PBE run on WAs (I4₁md) finished: volume = 16.8 Å³ per atom
rSCAN run on HfW2TaSi4 (Pm) (remark: doubtful: it includes the strain energy of another functional's geometry) finished: formation energy = -0.26 eV per atom
PET-OMat-S (machine-learned potential) run on GeSi₁₄C (P3m1) finished: volume = 19.3 Å³ per atom
rev-vdW-DF2 run on TaW3S7Se (P3m1) finished: density of states within about 0.4 eV of the Fermi level = 0.179 states/eV per atom
PBEsol run on InGaAlN₃ (P6₃mc) (remark: doubtful) finished: static dielectric constant = 11.1
PET-OMat-S (machine-learned potential) run on ZrSnTe₄ (Cmmm) finished: formation energy = -0.34 eV per atom
PBE run on Sc₂Pb₂CP₂ (P6̄m2) finished: volume = 22.6 Å³ per atom
rev-vdW-DF2 run on MnPS₃ (C2/m) finished: volume = 19.9 Å³ per atom